GGA-PBEsol run on ZrFeRhGa [F-43m] finished: elastic stiffness coefficient c44 = 93.94 GPa, νH = 0.302, polycrystalline longitudinal sound velocity = 5.859 km s⁻¹, isotropic aggregate VS = 3.122 km s⁻¹, ΘD (elastic) = 428.0 K
PET-OMat-S (machine-learned potential) run on CaAg3Si2 [P6/mmm] finished: elastic stiffness coefficient c44 = 16.02 GPa, νH = 0.354, polycrystalline longitudinal sound velocity = 4.259 km s⁻¹, isotropic aggregate VS = 2.023 km s⁻¹, ΘD (elastic) = 250.3 K
PET-OMat-S (machine-learned potential) run on Zr2Ni2GaSb [I-42d] finished: elastic stiffness coefficient c44 = 62.40 GPa, νH = 0.257, polycrystalline longitudinal sound velocity = 5.372 km s⁻¹, isotropic aggregate VS = 3.074 km s⁻¹, ΘD (elastic) = 386.4 K
HSE06 hybrid DFT run on SrPbCu2As2 [P-3m1] finished: elastic stiffness coefficient c44 = 34.60 GPa, νH = 0.253, polycrystalline longitudinal sound velocity = 3.988 km s⁻¹, isotropic aggregate VS = 2.293 km s⁻¹, ΘD (elastic) = 270.4 K